| Compound | System | Theory | Remark | Binding energy (positive if bound) relative to interstitial H 4.6 Å into the amorphous Al2O3 (Fermi level at the CBM of amorphous HfO2) [eV] |
|---|---|---|---|---|
| O vacancy with added H near the amorphous HfO2/amorphous Al2O3 interface | 0.1 Å into the amorphous Al2O3 from interface 1 | r²SCAN | one site in one model; not checked against measurements | -0.15 |